Simulation summary

Mg_4 cluster adsorbed on the α-cristobalite SiO$_2$(101) surface at a coverage of 4.9 single silanols/nm², most stable three-dimensional or standing geometry
functional: r2SCAN+rVV10
minimum Mg–Mg distance within the cluster: 2.92 Å
minimum distance to surface O atoms: 2.16 Å
net Bader charge of the cluster: 0.38 e
Hirshfeld-partitioned net spin moment on the supported cluster: 0.0 μ_B
cluster–support adhesion energy, E$_{adh}$ (gas-phase cluster fixed in the adsorbed geometry as reference, positive for binding): 1.01 eV

cluster of 3 Mg atoms on the bare TiC(100) surface, most stable three-dimensional or standing geometry
functional: r2SCAN+rVV10
minimum Mg–Mg distance within the cluster: 2.85 Å
minimum distance to surface C atoms: 2.15 Å
Hirshfeld-partitioned net spin moment on the supported cluster: 0.0 μ_B
cluster–support adhesion energy, E$_{adh}$ (gas-phase cluster fixed in the adsorbed geometry as reference, positive for binding): 3.75 eV

3-atom Mg cluster on TiN(111) terminated by a complete F layer at the positions of the next N layer, lowest-energy flat-lying configuration
functional: r2SCAN+rVV10
remark: an idealized termination
minimum Mg–Mg distance within the cluster: 2.97 Å
minimum distance to surface F atoms: 2.06 Å
Hirshfeld-partitioned net spin moment on the supported cluster: 0.3 μ_B
cluster–support adhesion energy, E$_{adh}$ (gas-phase cluster fixed in the adsorbed geometry as reference, positive for binding): 1.57 eV

cluster of 4 Mg atoms on the bare MgO(100) surface, lowest-energy flat-lying configuration
functional: r2SCAN+rVV10
minimum Mg–Mg distance within the cluster: 2.97 Å
minimum distance to surface O atoms: 2.13 Å
Hirshfeld-partitioned net spin moment on the supported cluster: 0.0 μ_B
cluster–support adhesion energy, E$_{adh}$ (gas-phase cluster fixed in the adsorbed geometry as reference, positive for binding): 2.63 eV

a 6-atom Mg cluster on bare monoclinic HfO2(-111), lowest flat-lying form
functional: r2SCAN+rVV10
minimum Mg–Mg distance within the cluster: 2.91 Å
minimum distance to surface O atoms: 1.94 Å
Hirshfeld-partitioned net spin moment on the supported cluster: 0.3 μ_B
cluster–support adhesion energy, E$_{adh}$ (gas-phase cluster fixed in the adsorbed geometry as reference, positive for binding): 5.79 eV